First-principles data

Formula  Symmetry  System  Method  Remark  Minimum eigenvalue of ΔP_ij = P_ij(saddle) − ⟨P_ij(ground state)⟩, averaged over orientations, P being the elastic dipole tensor (positive for expansion) [eV]  ΔP_2 (ΔP_1 ≤ ΔP_2 ≤ ΔP_3), principal values of the saddle-point elastic dipole minus the orientation-averaged ground-state dipole, positive = expansive [eV]  Maximum eigenvalue of the elastic dipole difference P_saddle − ⟨P_gs⟩, with ⟨ ⟩ the average over orientations (positive = expansive) [eV]
alpha-quartz GeO2  P3121  Pd migration by the interstitial mechanism, path: the lowest for long-range travel along one line, charge 0  PBEsol  a rival form or path lies close; not checked against measurements  -4.0  1.6  2.7